DFT results

H5 K1 Rb4 (R-3m, rhombohedral), (11-20) slab, d_slab = 6.2 Å; DFT-LDA; electron affinity 1.20 eV
In2 Mn1 Mo1 O6 (R3, rhombohedral); r²SCAN; net moment 0.70 μB/atom
Ba1 Ni1 P2 Ti1 (I-4m2, tetragonal), neutral Ti(Ni) center, 25-atom supercell, referenced to the pure elements; OFR2 (remark: doubtful: it includes the strain energy of another functional's geometry); defect formation energy 0.40 eV
Nb1 Se5, 2D form; GGA-PBEsol; density of states within about 0.4 eV of the Fermi level 0.339 states/eV per atom
Mg1 Ni1 Rh2 (I-4m2, tetragonal), (100) slab, d_slab = 5.6 Å; r²SCAN; mean distance to the nearest neighbour 2.569 Å; distance between the film's outermost nuclei 4.128 Å; shortest distance between two atoms 2.500 Å
As1 Cd1 Ge1 P1 (P1, triclinic); GGA-PBEsol; density 5.006 g/cm³; mean distance to the nearest neighbour 2.409 Å; mean distance from P to its 4 nearest neighbours 2.464 Å; mean distance from As to its 4 nearest neighbours 2.545 Å
Sb4 Te3 (R-3m, rhombohedral), Al(Sb) center (6-fold site), substitution level 1/16; PBE0 (remark: doubtful); calculated widest gap near the Fermi level 0.526 eV; calculated gap between filled and empty levels 0.526 eV
C1 Sc5 Se4 (I4/m, tetragonal), I(Se) center, substitution level 1/12; GGA-PBEsol; density of states within about 0.4 eV of the Fermi level 0.488 states/eV per atom
Al1 As2 In5 P4 (Pm, monoclinic), Sn(Al) center, substitution level 1/4; r²SCAN (remark: doubtful); substitution energy 1.89 eV
C1 Ge7 (P-43m, cubic), neutral V(Ge) center (next to 4 Ge), supercell size: 32 atoms, chemical potential limit: C-rich; MACE-MPA-0 (machine-learned potential); defect formation energy 1.16 eV
Ca1 Ir1 P1 (P213, cubic), Au(Ir) center, substitution level 1/8; PET-OMat-S (machine-learned potential); substitution energy 0.67 eV
Mo1 Ta1 W4 (P-3m1, trigonal), (10-10) slab, d_slab = 11.7 Å; MS0 (remark: doubtful: it includes the strain energy of another functional's geometry); surface energy 3.79 J/m2
Si7 Sn1 (P21/m, monoclinic), neutral V(Si) center (site 6 of 7), 32-atom supercell; GGA-PBEsol; density of states within about 0.4 eV of the Fermi level 0.171 states/eV per atom
Ga1 Sb1 Sn2 (I-42d, tetragonal); GGA-PBEsol; bulk modulus 44 GPa
Ag1 Bi6 In12 (R-3, rhombohedral); SevenNet-0 (machine-learned potential) (remark: doubtful: it relaxed to a cell whose proportions differ from the given one's by over 8%); elastic constant C44 2.63 GPa; Poisson's ratio (Hill average) 0.467; longitudinal speed of sound in a polycrystal 2.110 km/s; transverse speed of sound in a polycrystal 0.528 km/s; elastic Debye temperature 57.98 K
Zr4Ta2C5 (C2/m), (110) surface, 9.3 Å film; r2SCAN+D3(BJ)-ATM; density of states within about 0.2 eV of the Fermi level 0.470 states/eV per atom
MnTiVS4 (Cm), (010) surface, 4.9 Å film; GGA-PBEsol; mean distance to the nearest neighbour 2.220 Å; distance between the film's outermost nuclei 5.610 Å; shortest distance between two atoms 2.170 Å
N1 Se1 Ti3 (Cmcm, orthorhombic), (110) slab, d_slab = 6.1 Å; HSE; work function 3.56 eV
Al2 Ga3 In1 N6 (P31m, trigonal), (10-10) slab, d_slab = 4.8 Å; r2SCAN+rVV10; ionization energy 5.86 eV
As1 Br2 Pb4 Sb1 (P2/m, monoclinic); HSE12; calculated gap between filled and empty levels 0.065 eV
CdHg6SeTe6 (Imm2), In substituting for Hg (site 1 of 3), 1 in 12; r2SCAN+SOC (remark: doubtful: it includes the strain energy of another functional's geometry); substitution energy 0.01 eV
Ga1 Ni1 O3 (R-3, rhombohedral), (001) slab, d_slab = 8.8 Å; r²SCAN; electron affinity 5.17 eV
B4 Mn2 Mo1 (Immm, orthorhombic), (100) slab, d_slab = 7.5 Å; BEEF-vdW (remark: doubtful: it includes the strain energy of another functional's geometry); surface energy 3.13 J/m2
Ca2 Ir1 Pt3 Si4 (C222, orthorhombic), Zr(Ca) center, substitution level 1/6; HSE; density of states within about 0.4 eV of the Fermi level 0.268 states/eV per atom